DFT results

Q: What does r²SCAN+U+rVV10 give for Cl₃Ti (C2/c, no. 15)?
A: The energy separation to the next valence band of the same spin is 0.01 eV.

Task: estimate the r²SCAN+rVV10 result for NbSSe₂ (P2₁/m, no. 11).
Answer: λ at the reflectance dip 470 nm and dip reflectivity R_dip 31 %

Q: What does r²SCAN give for O₆TiTlV (P4₂nm, no. 102)?
A: The ⟨q_Bader⟩(Tl) is 1.72 e, the ⟨q_Bader⟩(Ti) is 2.36 e, the ⟨q_Bader⟩(V) is 2.40 e and the ⟨q_Bader⟩(O) is -1.08 e.

Task: estimate the r²SCAN result for CeNi₂Sn₂ (P4/nmm, no. 129).
Answer: largest local spin moment inside an integration sphere 0.96 μ_B

Task: estimate the r²SCAN+rVV10 result for CsVS3 (P-1).
Answer: magnetization M 0.0 μB per atom

Q: What does HSE give for Ba₃O₉OsRu₂ (R-3m, no. 166)?
A: The computed band gap E_g is 0.7 eV.

Q: What does r²SCAN give for Ru₄TaZr₅ (P4/mmm, no. 123)?
A: The ⟨q_Bader⟩(Zr) is 1.42 e, the ⟨q_Bader⟩(Ta) is -0.83 e and the ⟨q_Bader⟩(Ru) is -1.57 e.

Task: estimate the r²SCAN+rVV10 result for KCmTe₂ (R-3m, no. 166).
Answer: convex hull distance ΔE_hull 0.0 meV per atom, E_coh 4.09 eV atom⁻¹, crystal density 6.22 g/cm^3, net magnetic moment 0.00 μB per formula unit and SOC-corrected formation energy -1.551 eV atom⁻¹

Q: What does r²SCAN+rVV10 give for ordered Ge₀.₅Si₀.₅F₃ (Fmmm, no. 69)?
A: The m_e* along a is 0.97 m_0 and the effective electron mass in the c direction is 2.5 m_0.

Q: What does r²SCAN give for La3Cu (Cmcm) (remark: metallic, and in good metals electrons carry most of the heat)?
A: The K/μ is 2.88, the speed of longitudinal sound waves is 2.65 km/s, the transverse elastic wave velocity v_t is 1.29 km/s, the average acoustic velocity is 1.45 km/s, the θ_D is 138 K and the κ_min is 0.30 W/m·K.

Task: estimate the r²SCAN result for CoInMn₂N (P4/mmm, no. 123).
Answer: DOS at the Fermi level 0.30 per eV per atom

Q: What does r²SCAN give for GeOSY₃ (P2₁/m, no. 11) (remark: metallic, and in good metals electrons carry most of the heat)?
A: The K/μ is 1.56, the speed of longitudinal sound waves is 5.30 km/s, the transverse elastic wave velocity v_t is 3.11 km/s, the average acoustic velocity is 3.45 km/s, the θ_D is 363 K and the κ_min is 0.80 W/m·K.